DFT results

dissociation of adsorbed H2O2 into adsorbed OOH and H on Ir(111) at an EtCp precoverage of 1.9 nm⁻², A = 1.61 nm²
functional: rev-vdW-DF2
remark: this method missed its lab check on clean surfaces' barriers
activation energy (Ea) relative to the adsorbed reactant state: 0.37 eV

the reaction Ru(C2H5)Cp(CO)2* → Ru(C2H5)(CO)2* + (Cp)* on Ru(0001) precovered with 7.5 CO per nm², 1.59 nm² cell
functional: RPBE//rev-vdW-DF2
remark: DFT didn't follow the whole path; the reactant is unbound in this method, so this means little
activation energy (Ea) relative to the adsorbed reactant state: 2.38 eV

dissociation of adsorbed CH3CH(CH3)OH into adsorbed CH3CH(CH3)O and H on the Rh(111) surface precovered with 1.9 MeCp ligands per nm², A = 1.57 nm²
functional: optB88-vdW//rev-vdW-DF2
remark: the same calculation in rev-vdW-DF2 missed its lab check on clean surfaces' barriers
activation energy (Ea) relative to the adsorbed reactant state: 0.64 eV